First-principles data

At the DFT (r2SCAN) level, YIn$_{4}$N$_{5}$ (#156) shows a volume of 15.4 Å³/atom.

At the DFT (r2SCAN) level, Na$_{2}$Mg$_{3}$Pb$_{2}$ (#72) shows a bulk modulus of 31 GPa.

At the r2SCAN+rVV10 level, MgGaBi (#156) shows a shear modulus of 15 GPa and a Young's modulus of 41 GPa.

According to DFT (r2SCAN), ScRuN (P4/mmm) has a volume of 12.3 Å³/atom.

According to r2SCAN+rVV10, HfTiSe$_{3}$ (#162) has a magnetic moment of 0.00 μB/atom.

According to DFT (r2SCAN), LiAlH$_{4}$ (lithium aluminum hydride) (#13) has a mean energy to give off all its H2 of 0.49 eV per molecule and a mass that it can give off as H2 of 10.62 %.

According to DFT (r2SCAN), ZnBeSi$_{2}$N$_{4}$ (#82) has an electronic permittivity by r2SCAN of 4.61.

At the r2SCAN+rVV10 level, LaScC$_{2}$ (#12) shows a formation energy of -0.40 eV/atom.